Simulation summary

Formula, Symmetry, Case, Functional, Remark, Result
WSi2, I4/mmm, "C11b structure, in tension along [110], other stresses relaxed", r²SCAN, -, ρv² of the slowest elastic wave at 10% elongation 113.2 GPa
a-Al2O3 with OH coverage of 7.2 nm⁻², -, surface Al atom (bonded to 6 O; 2.8 Å below the surface's top heavy atom), PBEsol ΔSCF on r²SCAN+rVV10 geometries, "one small patch, and a learned potential made the glass; the surface is metastable, as it has a lower form; its calibration, in a metal, may not carry over", Al 2p3/2 core-electron binding energy (CEBE) relative to vacuum after calibration to a single measured line 79.37 eV
adsorbed CO2 on Ru(10-15), -, -, rev-vdW-DF2, -, minimum bond length from adsorbed-species oxygen to surface ruthenium 2.13 Å; minimum bond length from adsorbed-species carbon to surface ruthenium 2.08 Å; longest O-C bond length in the adsorbate 1.34 Å
amorphous indium gallium zinc oxide with an atomic ratio of In:Ga:Zn = 1:4:1, -, "O atom (neighbours Ga at 1.82 Å (which has 3 O), Zn at 1.88 Å (4 O), Zn at 1.94 Å (4 O); 2.67 Å from the defect) at an O vacancy (charge +1; the missing O was bonded to 3 Ga; nearest metals Ga at 1.8 Å, Ga at 2.0 Å, Ga at 2.2 Å, Zn at 2.9 Å and Ga at 2.9 Å)", r²SCAN, a learned potential made the glass; it may ionize in a larger cell; this form is never the stable one in HSE06, s-channel spin population in the atom's projector augmented-wave sphere 0.007 electrons; p spin population ρ_p inside the atom's PAW sphere 0.075 electrons
bimolecular oxidative-addition reaction between PtCl2(CO)(g) and CH3OH(g) producing PtH(CH3O)Cl2(CO)(g), -, -, PW6B95-D3(BJ)//ωB97X-D3(BJ), the same calculation in ωB97M-V missed its lab check on activation energies, H(TS) − H(separated reactants) at 298 K on the singlet (S = 0) surface 73.8 kJ/mol
the gas-phase ion-pair formation e⁻ + GaH3(OMe2) → GaH3⁻ + Me2O⁺ + e⁻, -, -, r²SCAN-D4//ωB97X-D3(BJ), not checked against measurements, thermochemical reaction threshold ΔE(0 K) 9.69 eV
gas-phase reaction MoOBr → MoBr + O, -, -, r²SCAN-D4//PBE0-D3(BJ), not checked against measurements, ΔH_rxn at 298 K 607.0 kJ/mol
aqueous-phase [SiF5(H2O)]−, -, "octahedral coordination, spin singlet", B3LYP-D4/C-PCM with 12 explicit outer waters, -, average first-shell Si–F distance 1.700 Å; average Si–O distance to the coordinated water molecules 1.828 Å; number of hydrogen bonds accepted from the solute by outer-shell water molecules 2; count of accepted hydrogen bonds from outer-sphere water 5
"aqueous reaction Si(NHSiH3)F2-NHSiH3 + OH⁻ (Si–N scission, SiN_x cluster model)", -, "extra explicit waters: 3, etchant: 1 M, mechanism: associative", ωB97M-V/C-PCM//B3LYP-D4, "this method missed its lab check; in ωB97M-V/SMD it lies below a neighboring minimum, so is no barrier from that side", free energy of the third transition state (Si-N bond breaking with hydrogen transfer) with respect to the isolated reactants at 25 °C -1.8 kJ/mol
3C-SiC, -, "Li(i), +1 charge state, 1 × 10²⁰ defects per cm³, excluding phonon scattering by free carriers", r²SCAN + T-matrix and Boltzmann transport, this method missed its lab check on dopants that give free carriers; the defect's scattering is probably a little low; may not be converged in the phonon mesh, reduction in lattice thermal conductivity at 300 K 22 %; extra thermal resistivity at T = 300 K 0.55 m K/kW
amorphous SiCN:H with a hydrogen content of 39 at.% (simulation cell Si36N22C28H54), -, "reaction Si-C + H2 → Si-H + H-C of one molecule with one Si-C bond, one representative bond, r = 1.85 Å, attacked atom Si (neighbors H ×1, N ×1, C ×2), leaving atom C (neighbors H ×1, Si ×3, angles to the bond 106°/110°/116°)", r²SCAN on r²SCAN+rVV10 geometries, "barely checked against measurements; the glass is a bond-switching model; other bonds change too; probably about 0.2 eV too low, to judge by coupled cluster on molecules", energy of the activated complex relative to the free gas and the bare glass 3.22 eV; barrier to reaction from the molecule's energetically most favourable state beside the bond 3.22 eV
one chlorine atom introduced into the amorphous Ti42Si8N50 structure, -, "averaged over supercells, no ZPE correction", PBEsol on rescaled r²SCAN geometries, "not checked against measurements; a most stable site has a host atom moved to another place, and a lower one may have been missed; the glass itself settled at a site, which makes this unsure; a site's energy may be too low, if the glass itself settled; a learned potential made the glass", ΔE_sol per atom from Cl2(g) at the lowest-energy site -1.92 eV
clean molybdenum (110) surface, -, "diethylzinc adsorbed on a full inhibitor layer of (dimethylamino)trimethylsilane (bound by SiMe3(NMe2) → SiC5H14N* + ½ H2; 2.0 per nm²), at a gas pressure of 10 Pa, in a 1.54 nm² simulation cell", transition-state theory on optB88-vdW//r²SCAN+rVV10, "not checked against measurements; the adsorbed precursor has a lower state, perhaps behind a barrier; the inhibitors move aside, over an unknown barrier; with estimated vibrations", "log10(equilibrium coverage) of the molecularly adsorbed species at 250 °C, as a fraction of sites and with reactions neglected -4.1"
gaseous Co(O)H2, -, name: dihydridooxocobalt, ωB97M-V//ωB97X-D3(BJ), "not checked against measurements; a species has a lower, rearranged form; a ground state's spin is unsure; the neutral has a lower form", AEA 2.64 eV
Hf-substitutional Ti in freestanding ML 1T-HfSe2, -, -, r²SCAN+rVV10, such values missed their lab check, acceptor ionization energy (0/-) 0.88 eV; (0/-) CTL below the CBM 0.07 eV; vacuum-aligned ε(0/-1) -5.02 eV
gas-phase dissociative ionization e⁻ + Mn(MeCp)(CO)3 → Mn(MeCp)(CO)2⁺ + CO + 2 e⁻, -, -, PBE0-D3(BJ)//ωB97X-D3(BJ), the double hybrid and the other functionals disagree, thermochemical reaction threshold ΔE(0 K) 8.66 eV
interstitial H in amorphous In-Zn oxide (In:Zn = 1:3), -, 153-atom sample no. 4, DD-PBE0 + transition-state theory with r²SCAN prefactors, "a learned potential made the glass; the activation energy is too high, to judge by measurements; the highest saddle's energy is only estimated", "common logarithm of the defect's diffusion coefficient in cm² s⁻¹, charge state +1, 100 °C -14.8; common logarithm of the defect's diffusion coefficient in cm² s⁻¹, charge state +1, 200 °C -11.9; common logarithm of the defect's diffusion coefficient in cm² s⁻¹, charge state +1, 300 °C -10.0; common logarithm of the defect's diffusion coefficient in cm² s⁻¹, charge state +1, 400 °C -8.7"
A-La2O3, -, "C(i), in the lowest-energy configuration along its migration path", HSE06, a rival form or path lies close; not checked against measurements, "P_min (q = -2, E_F at VBM), lowest principal value of the elastic dipole tensor P_ij (P > 0 for expansion) 12.2 eV; middle eigenvalue of the elastic dipole tensor, charge state -2, E_F at the valence band maximum (positive for lattice expansion) 19.8 eV; P_1 in the -2 charge state for E_F = E_v (elastic dipole principal values ordered P_1 ≥ P_2 ≥ P_3, positive for dilatation of the crystal) 19.8 eV"
alpha-Ge, -, "H(Ge), relaxed off-site H, interstitial–vacancy-like configuration, defect charge -3", HSE06, "rough, as its electronic state depends on the k-points", interatomic distance between H and the closest of the germanium atoms neighboring it or its unrelaxed position 1.54 Å; H–Ge distance for the 2nd to 4th nearest Ge atoms among the neighbors of H and of its initial site 2.59 Å; distance r(H–Ge) to the 5th–7th closest Ge (counting the neighbours of H and those of its starting position) 3.24 Å
a-In-Ga-O (cation ratio In:Ga = 2:1), -, "Ga atom (bonded to 5 O; 2.84 Å from the defect) at interstitial H (charge -1; as a hydroxyl; nearest metals In at 2.4 Å, In at 2.5 Å, In at 2.6 Å, Ga at 2.8 Å and In at 3.1 Å)", LAK on r²SCAN geometries, "such values missed their lab check; a learned potential made the glass; the structure isn't a minimum in HSE06; it may ionize in a larger cell; metals trap two of the electrons, and in HSE06 such forms are almost never as stable as charge +1", nuclear quadrupole coupling constant C_Q of ⁷¹Ga 8.0 MHz
gaseous WS⁻, -, "quartet, anion of: tungsten monosulfide", ωB97X-D3(BJ), a ground state's spin is unsure, r(W-S) 2.149 Å
the reaction WF4* → WF3* + F* on W(110), -, -, optB88-vdW//rev-vdW-DF2, this method puts whole depositions too far uphill, Δ_rE for separately adsorbed species -0.24 eV
appearance of O⁺ from gaseous S(O)H under electron impact (co-products: SH + 2 e⁻), -, -, B2GP-PLYP-D3(BJ)//ωB97X-D3(BJ), not checked against measurements, thermochemical reaction threshold ΔE(0 K) 17.73 eV
reaction Rh(acac)(CO)2* → Rh(acac)(CO)* + CO* on Rh(111) precovered with 10.2 O per nm², -, "1.57 nm² cell, acac: acetylacetonate", optB88-vdW//rev-vdW-DF2, the same calculation in rev-vdW-DF2 missed its lab check on clean surfaces' barriers; DFT didn't follow the whole path; it binds differently on the clean surface, "ΔΔE_TS (covered − clean, each vs. gas phase) 2.05 eV"
"N-substituted o-HfO2 (Pca2₁, polar) with N on 3.12% of anion sites and compensating vacancies on 1.56% of O sites", -, "fully relaxed Hf32O61N2 supercell, single-domain, x_1 along the long axis and x_3 along P, with P referenced to fluorite", HSE06, not checked against measurements, elastic modulus C11 387 GPa; elastic modulus C22 418 GPa; elastic modulus C33 423 GPa; elastic modulus C23 136 GPa; elastic modulus C13 112 GPa; elastic modulus C12 147 GPa
the gas-phase reaction Ru(C2H5)Cp(CO)2 + SiH(OSiH3)3 → Ru(Si(OSiH3)3)Cp(CO)2 + C2H6, -, second reactant: a molecular model of a hydride; surface modeled: silica, ωB97X-D3(BJ), -, "d(Ru-C) for the reacting bond of reactant 1 2.13 Å; Mayer bond order of the reacting Ru-C bond in the first reactant 0.91; Hirshfeld charge q_Ru in reactant 1 0.33 e; bond distance d(H–Si) (reactant 2, reacting bond) 1.47 Å; MBO of the reacting H–Si bond in reactant 2 0.97"
Si(100)(2×1)-Cl (one Cl atop each dimer atom) with 0.8 F per nm² substituted for Cl, -, surface area of 1.18 nm² per cell, r²SCAN+rVV10, -, number of broken back bonds per cell 0.0
"hydroxylated monoclinic ZrO2(-111), with 4.5 bridging OH per nm²", -, "surface Zr atom (bonded to 6 O, and to N of the adsorbate; 1.7 Å below the adsorbate-free surface's top heavy atom) beside the adsorbed product of the step OH* + aniline → NHPh* + H2O, coverage 0.75 per nm²", HSE06 ΔSCF on r²SCAN+rVV10 geometries, "its lab check passed, but had no case like this; the product may have lower forms; less sure for a transition metal in a compound", Zr 3d5/2 CLS relative to the substrate component -0.35 eV
a-In-Zn-O (cation ratio In:Zn = 1:1), -, "Zn atom (bonded to 4 O; 3.55 Å from the defect) at an O vacancy holding one H (charge -1; as H on metal; the missing O was bonded to 2 In and 1 Zn; nearest metals In at 1.9 Å, Zn at 2.1 Å, In at 2.2 Å, In at 3.2 Å and Zn at 3.6 Å)", LAK on r²SCAN geometries, "such values missed their lab check; a learned potential made the glass; the structure isn't a minimum in HSE06; it may ionize in a larger cell; metals trap two of the electrons, and in HSE06 such forms are almost never as stable as charge +1", ⁶⁷Zn quadrupole coupling C_Q (eQV_zz/h) -10.2 MHz
amorphous InGaZnO4, -, "O atom (neighbours Ga at 1.85 Å (which has 4 O), In at 2.12 Å (5 O), In at 2.19 Å (4 O); 3.22 Å from the defect) at an O vacancy (charge +1; the missing O was bonded to 1 In and 3 Zn; nearest metals Zn at 1.9 Å, Zn at 2.0 Å, In at 2.2 Å, Zn at 2.4 Å and Ga at 3.4 Å)", HSE06 on r²SCAN geometries, not checked against measurements; a learned potential made the glass; it may ionize in a larger cell; this form is never the stable one in HSE06, isotropic ¹⁷O hyperfine constant a_iso -113 MHz; ¹⁷O hyperfine tensor eigenvalue closest to zero -105 MHz; intermediate-magnitude principal component of the oxygen-17 hyperfine interaction -105 MHz; principal value of A(¹⁷O) with the largest magnitude -129 MHz
"cubic rocksalt (B1) Al0.67Sc0.33N doped with silicon on 6.25% of the cation sites, charge-balanced by vacancies on 2.08% of the cation sites", -, "zero stress, one Al28Sc16Si3N48 special quasirandom structure (SQS)", HSE06 on r²SCAN+rVV10 geometries, the same calculation in r2SCAN+rVV10 missed its lab check, energy relative to the wurtzite phase 140.9 meV per formula unit
Ta at the Ru/Ti coincidence interface (Ru(0001) ∥ Ti(0001)), -, "substituting on the most compressed Ru site, one solute atom per 1.01 nm², matched at 16:13 surface cells, rotated by 13.9°, Ti strained by 2.2% and 2.2%", r²SCAN, "not checked against measurements; an idealized interface, with no sites tried inside the Ti", "dopant or impurity segregation energy, bulk Ru substitutional site as zero (negative if trapped) 0.02 eV"